First-principles data

compound	symmetry	case	method	remark	highest phonon wavenumber at q = 0 (without LO–TO splitting) [cm-1]
Ga5InSb6	P3m1	-	MACE-MPA-0+D3(BJ) (machine-learned potential)	without LO-TO splitting	212
InPtMg	F-43m	-	HSE06	without LO-TO splitting	230
Cd3Ti4	P6/mmm	-	PBEsol	without LO-TO splitting	270
Be2LiKSb2	P-3m1	-	PET-OMAD-S+D3(BJ) (machine-learned potential)	without LO-TO splitting	478
Ca3SrTe2S2	Cmmm	+1.5% biaxial strain in the (001) plane	PBEsol	without LO-TO splitting	258
AlSc5N6	P-3m1	-	PET-OMAD-S (machine-learned potential)	without LO-TO splitting	673
PtNiBr6	R-3	-	HSEsol	not the ground state; without LO-TO splitting	234
MgCaSbCl	R-3m	on the lattice of CaMgAsCl	r²SCAN+D3(BJ)	without LO-TO splitting	311
ScNbO4	C2/m	+1.6% biaxial strain in the (001) plane	r2SCAN	without LO-TO splitting	859
Y2Ga2AlSb5	R3m	-	HSE06	without LO-TO splitting	314
AlB2PAs2	Imm2	+3.6% uniaxial strain along [010], other dimensions held	r2SCAN	without LO-TO splitting	642
TaLaPbSrO6	Cm	on the lattice of BaSrLaTaO6	r2SCAN	without LO-TO splitting	755